Simulation summary

At the r2SCAN level, AlZnLa2 (space group Fm-3m) shows a plasma frequency of 3.05 eV, a rms Fermi velocity of 3.17 ×10⁵ m/s and a resistivity times mean free path of 20.5 ×10⁻¹⁶ Ω m².
According to r2SCAN, Pt2Pd4La2Ge (space group I4/mmm) has a plasma frequency of 2.27 eV, a rms Fermi velocity of 3.36 ×10⁵ m/s, a resistivity times mean free path of 38.4 ×10⁻¹⁶ Ω m², a lowest plasma frequency of 2.02 eV, a highest plasma frequency of 2.71 eV and a resistivity times mean free path along best axis of 27.8 ×10⁻¹⁶ Ω m².
At the r2SCAN level, Ga8Rh3Ho3 (space group Immm) shows a plasma frequency of 3.12 eV, a rms Fermi velocity of 3.52 ×10⁵ m/s, a resistivity times mean free path of 20.1 ×10⁻¹⁶ Ω m², a lowest plasma frequency of 2.31 eV, a highest plasma frequency of 3.56 eV and a resistivity times mean free path along best axis of 16.3 ×10⁻¹⁶ Ω m².
At the r2SCAN level, PdY4Se2S (space group P2/m) shows a plasma frequency of 2.88 eV, a rms Fermi velocity of 3.96 ×10⁵ m/s, a resistivity times mean free path of 24.9 ×10⁻¹⁶ Ω m², a lowest plasma frequency of 2.59 eV, a highest plasma frequency of 3.32 eV and a resistivity times mean free path along best axis of 19.8 ×10⁻¹⁶ Ω m².